DFT results

Within HSE06 (partly with r2SCAN force constants) + T-matrix and Boltzmann transport, a Mo_C center in 4H-SiC (4H polytype, C(h) site, neutral, Mo relaxed off-site into an interstitial-vacancy-like configuration, defect concentration 1×10²⁰ cm⁻³) (remark: the same calculation in r2SCAN missed its lab check; from a small supercell, whose images affect the defect strongly) is found to have a mean inverse phonon lifetime at 2 THz from the defect mass difference alone of 0.78 ns⁻¹, a mean inverse phonon lifetime at 3 THz from the defect mass difference alone of 5.5 ns⁻¹, a mean inverse phonon lifetime at 4 THz from the defect mass difference alone of 31 ns⁻¹, a mean inverse phonon lifetime at 6 THz from the defect mass difference alone of 360 ns⁻¹, a mean inverse phonon lifetime at 8 THz from the defect mass difference alone of 92 ns⁻¹ and a mean inverse phonon lifetime at 12 THz from the defect mass difference alone of 70 ns⁻¹.